Computed values

Fr2AsOF5 (I4mm) (at 6 GPa) was studied in HSE06, where its calculated band gap equals 5.19 eV.
Ba5Bi2OTe (P4/mmm) was studied in M06-SX, where its calculated band gap equals 0.91 eV.
Cr5NiTe8 (P2/m) was studied in HSE06 (remark: doubtful), where its calculated band gap equals 0.00 eV.
ScTa4Fe5 (P4/mmm) was studied in HSE06, where its calculated band gap equals 0.00 eV.
TaSe5 (Cmcm) was studied in HISS, where its calculated band gap equals 0.00 eV.
Cs3AuGe4 (Pmmn) was studied in HSE06, where its calculated band gap equals 1.39 eV.
Within LDA+U, ordered Mg0.5Zn0.5CuO2 (Pmm2) is found to have a calculated band gap of 0.00 eV.
IrNiCuAl (P4mm) was studied in rev-vdW-DF2, where its calculated band gap equals 0.00 eV.
ordered RbK0.25Na0.25Li0.5Te (I-42m) was studied in HSE06, where its calculated band gap equals 2.84 eV.
Within HSE06, Co5Si6 (Immm) is found to have a calculated band gap of 0.00 eV.
Mg2Ga (P-62c) (at 4 GPa) was studied in PBEsol, where its calculated band gap equals 0.00 eV.
Within r2SCAN, Ru2RhAgAl6 (Amm2) is found to have a calculated band gap of 0.00 eV.
V3Zn2 (I4/mmm) (+1% uniaxial strain along [110]) was studied in PBEsol, where its calculated band gap equals 0.00 eV.
Within M08-SO, Cs2SiH6 (Fm-3m) (+1% uniaxial strain along [001]) is found to have a calculated band gap of 5.05 eV.
indium sulfide (Cc) (-3% uniaxial strain along [010]) was studied in CAM-B3LYP, where its calculated band gap equals 5.38 eV. As measured, unstrained In2S3 (β, I41/amd) has a band gap of 2.1 eV (indirect).
Within LDA, Rb4PtAs2 (R-3m) (at 1.5 GPa) is found to have a calculated band gap of 0.00 eV.
Within BLYP, ordered MgS0.25Se0.5Te0.25 (C222) (C222 order) is found to have a calculated band gap of 2.54 eV.
Within HSE06, Y3Co2Zn4 (P-6) is found to have a calculated band gap of 0.00 eV.
Within HSE06+D3, CH3N3O2Se (P-1) (+1.6% biaxial strain in the (010) plane, other dimensions held) is found to have a calculated band gap of 5.14 eV.
Within HSE06, ordered Ga0.4Al0.6P (Cm) (-1.5% uniaxial strain along [100]) is found to have a calculated band gap of 2.14 eV.
ordered ZnSiP0.5SbAs0.5 (C2) (+1.5% biaxial strain in the (001) plane) was studied in HSE06, where its calculated band gap equals 0.99 eV.
ordered Zn0.5Cd0.5S0.75Se0.25 (Pmm2) was studied in WC, where its calculated band gap equals 1.13 eV.
Within LDA, Sn4Se3SC4N4F4 (Pm) is found to have a calculated band gap of 2.38 eV.
Within HSEsol, Hg2CdTe3 (I4/mmm) (on the lattice of Hg2ZnTe3) is found to have a calculated band gap of 0.00 eV.
Within HSE12s, SnMo3SSe7 (P3m1) is found to have a calculated band gap of 0.00 eV.
xenon (Im-3m) was studied in evGW@r2SCAN, where its calculated band gap equals 10.64 eV. When Xe (solid) is measured, the band gap is 9.28 eV (Wannier exciton series limit, exciton absorption spectra).
Within PBE0, KSbTe2 (R3m) is found to have a calculated band gap of 1.68 eV.
Within PBEsol+DMFT, ZrPd2O6 (P-31m) is found to have a calculated band gap of 2.40 eV.
ordered ZnSe0.125Te0.875 (Pmm2) was studied in r2SCAN, where its calculated band gap equals 1.53 eV.
Within HSE06, zinc sulfide (P3m1) is found to have a calculated band gap of 3.41 eV. In experiments on ZnS (sphalerite, F-43m), the band gap is 3.6 eV.
Within HSE06, NiAg (Pmma) (spins alternating (100) planes) is found to have a calculated band gap of 0.00 eV.
AlSBr (P3m1) was studied in HSE06+D3, where its calculated band gap equals 3.65 eV.